We ran r2SCAN+rVV10 on Be5Te3Se2(30-2) (C2) and found that its surface energy per unit area is 0.61 J/m².

We ran r2SCAN+rVV10 on Tl3PbBi(11-3) (C2/m) and found that its surface energy per unit area is 0.43 J/m².